Calculations on Pb_In (14-fold site) in tetragonal Cu2 In2 Pd2 Ti1 Zr1 (No. 115) (1 out of 8) with r2SCAN+rVV10 yield a ΔE_sub of 0.7 eV.
Calculations on I_S in trigonal Nb1 S1 (No. 164) (1 out of 18) with rev-vdW-DF2 (remark: doubtful: it includes the strain energy of another functional's geometry) yield a ΔE_sub of 3.8 eV.
Calculations on tetragonal La2 Mg1 (1 1 0) (No. 123) (7.9 Å thick film) with HSEsol yield a work function φ of 3.1 eV.
Calculations on rhombohedral C1 Zr3 (11-20) (No. 166) (8.1 Å thick film) with HSE06 yield a DOS near EF (about ±0.2 eV) of 0.791 states/eV per atom.
With LDA (VWN), we obtain for AgIn4 (I4/m) a DOS near EF (about ±0.2 eV) of 0.464 states/eV per atom.
With B1WC, we obtain for tetragonal Cd1 Se1 (No. 136) (remark: doubtful: the k-mesh, or the interpolation on it, may be too coarse) a reflectance R at λ = 589 nm of 18.95 %, a refractive index at a wavelength of 589 nm of 2.480 and an extinction coefficient at 589 nm of 0.357. Experimentally, Cd1 Se1 (hexagonal, 6mm, P63mc) has a refractive index of 2.54 (at 1150 nm, uniaxial).
With r²SCAN, we obtain for Pb_Sn in triclinic Li2 Se3 Sn2 (No. 2) (1 out of 10) (remark: doubtful: the cells may differ in a second way, such as a distortion that only some of them made, so their differences needn't come from the stated change) a unit-cell edge length a of 4.349 Å, a length of lattice vector b of 6.737 Å, a unit cell dimension c of 7.105 Å and a relative variation of the volume per atom of 1.312 %.
With r²SCAN, we obtain for Y_Pd^{0} in orthorhombic Al4 Au1 Pd1 Y2 (No. 38) (calculated in a cell of 32 atoms) a DOS near EF (about ±0.4 eV) of 0.356 states/eV per atom.
With r2SCAN+SOC, we obtain for a neutral W vacancy in NbW (P4/nmm) (32-atom cell, W-rich) (remark: doubtful: it includes the strain energy of another functional's geometry) an energy of formation of 3.8 eV.
Calculations on S substituting for N in La9In3N2 (P-3m1) (1 in 4) with HSE06 yield a ΔE_sub of -0.6 eV.
With r²SCAN, we obtain for trigonal Au3 Cu5 Sn8 (No. 164) a unit-cell edge length a of 4.227 Å and a unit cell dimension c of 20.82 Å.
Calculations on monoclinic Mo4 Ta1 W2 (0 1 0) (No. 8) (6.3 Å thick film) with PBEsol yield a work function φ of 4.2 eV.
Calculations on a neutral Al interstitial in CsH4AlO2F4 (C2/c) (24-atom cell) with LDA (remark: doubtful: differences from other cells or methods may come from unequal k-meshes, smearings or other settings) yield a maximum atom-resolved spin moment of 0.209 Bohr magnetons.
Calculations on hexagonal Ge6 Ni6 Ti1 (10-11) (No. 191) (3.8 Å thick film) with PBEsol yield an average nearest-neighbour interatomic distance of 2.304 Å, a film thickness (nucleus to nucleus) of 4.175 Å and a minimum interatomic distance of 2.229 Å.
With PBEsol+SOC, we obtain for Ru_Ti (site 1 of 2) in 6H-BaTiO3 (1 out of 6) a M_tot per cell of 1.987 Bohr magnetons, a maximum atom-resolved spin moment of 1.308 Bohr magnetons and a max. abs. orbital moment on a single atom of 0.061 Bohr magnetons.
Calculations on the (010) surface of Mg2NiGa3 (Cmcm) (8.5 Å film) with r²SCAN yield an average nearest-neighbour interatomic distance of 2.584 Å, a film thickness (nucleus to nucleus) of 7.326 Å and a minimum interatomic distance of 2.355 Å.
With r²SCAN, we obtain for Zr_Ta (next to 7 Mo and 7 Ta) in rhombohedral Mo2 Ta3 (No. 166) (1 out of 21) a DOS near EF (about ±0.4 eV) of 0.759 states/eV per atom.
Calculations on monoclinic Y4Al2O9 with AM05 yield a calculated electronic band gap of 4.5 eV.
With PBEsol, we obtain for cubic F6 Ta1 Tl1 (No. 225) (remark: without LO-TO splitting) a maximum zone-center phonon frequency (no LO-TO splitting) of 678 1/cm.
With r²SCAN, we obtain for tetragonal Au3 Hf2 Rh1 (1 1 0) (No. 99) (4.9 Å thick film) a γ_surf of 1.4 J/m².
Calculations on the (11-20) surface of TaNiCu (P-6m2) (10.3 Å film) with LDA yield a DOS near EF (about ±0.2 eV) of 0.923 states/eV per atom.
Calculations on orthorhombic Al1 C1 Co2 Y1 (1 0 0) (No. 63) (5.7 Å thick film) with LDA yield a calculated electronic band gap of 0.0 eV.
Calculations on monoclinic Ba3 P4 Zn2 (No. 12) with HSE06 yield a calculated electronic band gap of 0.2 eV.
Calculations on tetragonal Co2 Ni2 Pd1 (1 1 0) (No. 139) (3.6 Å thick film) with PBEsol yield a work function φ of 5.0 eV.
With r²SCAN, we obtain for tetragonal Br1 Cl5 Pt1 Tl2 (1 0 0) (No. 107) (6.9 Å thick film) a γ_surf of 0.1 J/m².
Calculations on orthorhombic Cd2 Se1 Te2 Zn1 (1 0 0) (No. 36) (13.2 Å thick film) with r²SCAN yield a γ_surf of 0.3 J/m².
With GW (G0W0@r2SCAN), we obtain for orthorhombic Ni1 Se1 Si1 (No. 29) (remark: doubtful) a calculated electronic band gap of 0.7 eV.
Calculations on Lu3Au3Sb4 (I-43d) with r²SCAN yield a calculated width of the largest electronic gap close to EF of 0.794 eV and a calculated gap between the highest occupied and lowest unoccupied levels of 0.794 eV.
With r2SCAN+SOC, we obtain for hexagonal Hg3 Y1 (10-10) (No. 194) (11.3 Å thick film) (remark: doubtful: it includes the strain energy of another functional's geometry) a γ_surf of 0.8 J/m².
With r²SCAN, we obtain for As_S in a sheet of Ga2 S1 Se1 (1 out of 8) an E_vac − E_CBM of 5.4 eV.
Calculations on V_Zn^{0} (next to 7 Ga and 3 Zn) in monoclinic Ga7 La1 Zn5 (No. 5) (26 atoms per supercell, pure elements as reference) with r2SCAN+SOC (remark: doubtful) yield an energy of formation of -0.2 eV.
Calculations on tetragonal La1 Mg2 Pt2 (No. 139) with HSE06 (remark: doubtful: it includes the strain energy of another functional's geometry) yield an E_form of -1.0 eV per atom.